Calculations on the C-Y pair (C(Al)–Y(Al)) in corundum (alumina) (charge +2, spin 1/2, about C1 symmetry, nucleus: Y with 6 O at 2.02 to 2.38 Å, part of the defect, 4.23 Å from the atom with the most spin) with HSE06 yield an integrated spin magnetization in the atom's Voronoi volume of 0.001 electrons, a spin-up minus spin-down p occupation in the atom's PAW sphere of 0.003 electrons, an atomic d spin population ρd (PAW sphere) of 0.001 electrons and a f-orbital spin population in the atom's PAW sphere of 0.001 electrons.
Calculations on the S-Sc pair (S(N)–Sc(Al)) in aluminum nitride (in its lowest form at each charge) with DD-r²SCAN (remark: not checked against measurements) yield an Ω_rel at q = 0 of 20.0 Å³, a slope of the defect formation energy versus biaxial strain in the (001) plane (tensile positive) for charge state 0 of -471 meV/%, a rate of change of the formation energy with uniaxial-stress tensile strain along [100], q = 0, lowest value over orientations of -188 meV/% and a strain sensitivity of the defect formation energy under [100] uniaxial tensile stress, signed maximum over orientations (q = 0) of -157 meV/%.